Calculated properties

zinc-blende ZnSe (F-43m), In on Zn's site next to a vacancy of Se, in its lowest form at each charge by DFT (r2SCAN) (remark: not checked against measurements) -> trap level E_t − E_v (+1/-1) 1.60 eV, pressure coefficient of the (+1/-1) transition level relative to the valence band maximum -68 meV/GPa, d[E_C − ε(+1/-1)]/dP 133 meV/GPa
zincite (ZnO), Ir atom occupying a Zn lattice site, lowest-energy configuration for each charge state by hybrid DFT (HSE06) (remark: not checked against measurements) -> trap level E_t − E_v (+2/+1) 1.50 eV, pressure coefficient of the (+2/+1) transition level relative to the valence band maximum -14 meV/GPa, d[E_C − ε(+2/+1)]/dP 30 meV/GPa
InAl3As4 (P-43m, #215), I atom occupying an As lattice site, chemically ordered alloy by G0W0@r²SCAN + r²SCAN relaxation energies (remark: a charge may not be stable; not converged with the cell's size; not checked against measurements) -> trap level E_t − E_v (+2/+1) 1.76 eV, trap level E_t − E_v (+1/0) 1.76 eV
orthorhombic PbZrO3, Mn atom occupying a Zr lattice site by hybrid DFT (HSE06) (remark: not converged with the cell's size; less sure for a partly filled d or f shell; the carriers may be the host's own; a charge may not be stable; the host's gap is unsure; this method missed its lab check) -> trap level E_t − E_v (+3/0) 0.33 eV, trap depth E_c − E_t (+3/0) 3.59 eV